Formula & Symmetry & System & Method & Remark & Result \\
\hline
MnCoS & F-43m & 6 GPa & SCAN & - & net magnetic moment 1.33 μB/atom \\
GaAl2P3 & P3m1 & biaxial ε_∥ = -1.6%, (0001) plane & GW (G0W0 from PBE) & - & theoretical band gap 2.06 eV \\
HfSi4C3Ge2 & I-4m2 & -2% uniaxial strain along [001] & GGA-PBEsol & - & lattice constant a 3.412 Å; lattice constant c 25.49 Å; density 5.282 g/cm³; mean distance to the nearest neighbour 2.035 Å; shortest distance from Si to its first shell of neighbours 1.910 Å; longest distance from Si to its first shell of neighbours 1.967 Å \\
low-temperature 4H-SrMnO3 & - & - & r²SCAN & not the ground state; doubtful: it includes the strain energy of another functional's geometry & energy relative to the P63/mmc structure -1.99 meV/atom \\
InGaAlAs3 & Cm & - & SevenNet-l3i5 (machine-learned potential) & - & formation energy -0.36 eV/atom \\
In2PN & P-4m2 & - & PBE0 & - & theoretical band gap 0.64 eV \\
β-In2Se3 & R-3m & - & DFT-LDA & - & lowest optical phonon at the zone centre (negative if imaginary) -43.90 cm⁻¹ \\
Hg4SeTe3 & R3m & - & MACE-MPA-0 (machine-learned potential) & - & volume 35.6 Å³/atom \\